First-principles data

r²SCAN+U predicts that ahlfeldite (NiSeO3·2H2O) has a rms displacement along one axis at 0 K (Ni) of 0.042 Å, a rms displacement along one axis at 0 K (H) of 0.135 Å, a rms displacement along one axis at 0 K (Se) of 0.039 Å and a rms displacement along one axis at 0 K (O) of 0.064 Å.

r²SCAN+rVV10 gives Tl6SI4 (P4/mnc) a rms displacement along one axis at 0 K (Tl) of 0.047 Å, a rms displacement along one axis at 0 K (S) of 0.060 Å and a rms displacement along one axis at 0 K (I) of 0.052 Å.

DFT-r2SCAN gives CuMg2Ca2P3 (P63/mmc) a rms displacement along one axis at 0 K (Ca) of 0.051 Å, a rms displacement along one axis at 0 K (Mg) of 0.055 Å, a rms displacement along one axis at 0 K (Cu) of 0.047 Å and a rms displacement along one axis at 0 K (P) of 0.050 Å.

DFT-r2SCAN predicts that Co2VSi (Fm-3m) has a rms displacement along one axis at 0 K (Co) of 0.039 Å, a rms displacement along one axis at 0 K (V) of 0.038 Å and a rms displacement along one axis at 0 K (Si) of 0.046 Å.

DFT-r2SCAN predicts that Ag3RbS2 (C2/m) has a rms displacement along one axis at 0 K (Rb) of 0.056 Å, a rms displacement along one axis at 0 K (Ag) of 0.053 Å and a rms displacement along one axis at 0 K (S) of 0.059 Å.

r²SCAN+U gives Sr2NbVO6 (I4/m) a rms displacement along one axis at 0 K (Sr) of 0.042 Å, a rms displacement along one axis at 0 K (Nb) of 0.030 Å, a rms displacement along one axis at 0 K (V) of 0.036 Å and a rms displacement along one axis at 0 K (O) of 0.058 Å.

r²SCAN+U predicts that CrSnP2O8 (P21/m) has a rms displacement along one axis at 0 K (Cr) of 0.045 Å, a rms displacement along one axis at 0 K (Sn) of 0.033 Å, a rms displacement along one axis at 0 K (P) of 0.040 Å and a rms displacement along one axis at 0 K (O) of 0.058 Å.

r²SCAN+U gives MnLiK2O4 (C2/m) a rms displacement along one axis at 0 K (K) of 0.062 Å, a rms displacement along one axis at 0 K (Li) of 0.082 Å, a rms displacement along one axis at 0 K (Mn) of 0.042 Å and a rms displacement along one axis at 0 K (O) of 0.069 Å.

DFT-r2SCAN predicts that double perovskite OsLa2LiO6 has a rms displacement along one axis at 0 K (Li) of 0.088 Å, a rms displacement along one axis at 0 K (La) of 0.035 Å, a rms displacement along one axis at 0 K (Os) of 0.027 Å and a rms displacement along one axis at 0 K (O) of 0.058 Å.

r²SCAN+rVV10 predicts that Cs3TaSe4 (Pnma) has a rms displacement along one axis at 0 K (Cs) of 0.052 Å, a rms displacement along one axis at 0 K (Ta) of 0.037 Å and a rms displacement along one axis at 0 K (Se) of 0.054 Å.

DFT-r2SCAN predicts that SnMgCaO4 (Imma) has a rms displacement along one axis at 0 K (Ca) of 0.046 Å, a rms displacement along one axis at 0 K (Mg) of 0.052 Å, a rms displacement along one axis at 0 K (Sn) of 0.031 Å and a rms displacement along one axis at 0 K (O) of 0.055 Å.

r²SCAN+rVV10 gives ordered Sn0.125Ge0.875Te (R3m) a rms displacement along one axis at 0 K (Sn) of 0.043 Å, a rms displacement along one axis at 0 K (Ge) of 0.050 Å and a rms displacement along one axis at 0 K (Te) of 0.041 Å.

DFT-r2SCAN gives 4M-YSeF a rms displacement along one axis at 0 K (Y) of 0.040 Å, a rms displacement along one axis at 0 K (Se) of 0.043 Å and a rms displacement along one axis at 0 K (F) of 0.067 Å.

DFT-r2SCAN gives TbCr4Al8 (I4/mmm) a rms displacement along one axis at 0 K (Tb) of 0.034 Å, a rms displacement along one axis at 0 K (Cr) of 0.041 Å and a rms displacement along one axis at 0 K (Al) of 0.052 Å.

r²SCAN+rVV10 predicts that Au3Rb3Sb2 (R-3m) has a rms displacement along one axis at 0 K (Rb) of 0.058 Å, a rms displacement along one axis at 0 K (Au) of 0.048 Å and a rms displacement along one axis at 0 K (Sb) of 0.043 Å.

r²SCAN+U gives murdochite-type MnNi6O8 a rms displacement along one axis at 0 K (Ni) of 0.038 Å, a rms displacement along one axis at 0 K (Mn) of 0.034 Å and a rms displacement along one axis at 0 K (O) of 0.051 Å.

r²SCAN+U predicts that CaV2P3O12 (C2) has a rms displacement along one axis at 0 K (Ca) of 0.053 Å, a rms displacement along one axis at 0 K (V) of 0.038 Å, a rms displacement along one axis at 0 K (P) of 0.039 Å and a rms displacement along one axis at 0 K (O) of 0.061 Å.

DFT-r2SCAN predicts that AlTa3P6O24 (R3) has a rms displacement along one axis at 0 K (Al) of 0.044 Å, a rms displacement along one axis at 0 K (Ta) of 0.027 Å, a rms displacement along one axis at 0 K (P) of 0.039 Å and a rms displacement along one axis at 0 K (O) of 0.061 Å.

r²SCAN+U gives Sr6ScCrB6O18 (R-3) a rms displacement along one axis at 0 K (Sr) of 0.040 Å, a rms displacement along one axis at 0 K (Sc) of 0.041 Å, a rms displacement along one axis at 0 K (Cr) of 0.036 Å, a rms displacement along one axis at 0 K (B) of 0.052 Å and a rms displacement along one axis at 0 K (O) of 0.057 Å.

DFT-r2SCAN predicts that SnCu4P10 (R3m) has a rms displacement along one axis at 0 K (Cu) of 0.049 Å, a rms displacement along one axis at 0 K (Sn) of 0.042 Å and a rms displacement along one axis at 0 K (P) of 0.046 Å.

DFT-r2SCAN predicts that SnZnMgO4 (Imma) has a rms displacement along one axis at 0 K (Mg) of 0.049 Å, a rms displacement along one axis at 0 K (Zn) of 0.041 Å, a rms displacement along one axis at 0 K (Sn) of 0.030 Å and a rms displacement along one axis at 0 K (O) of 0.051 Å.

DFT-r2SCAN gives CuCa2F6 (Cmce) a rms displacement along one axis at 0 K (Ca) of 0.047 Å, a rms displacement along one axis at 0 K (Cu) of 0.043 Å and a rms displacement along one axis at 0 K (F) of 0.063 Å.

DFT-r2SCAN gives Y3O8Se2Cl (Pnma) a rms displacement along one axis at 0 K (Y) of 0.037 Å, a rms displacement along one axis at 0 K (Se) of 0.039 Å, a rms displacement along one axis at 0 K (Cl) of 0.057 Å and a rms displacement along one axis at 0 K (O) of 0.061 Å.

DFT-r2SCAN gives HfPN3 (C2/c) a rms displacement along one axis at 0 K (Hf) of 0.028 Å, a rms displacement along one axis at 0 K (P) of 0.036 Å and a rms displacement along one axis at 0 K (N) of 0.050 Å.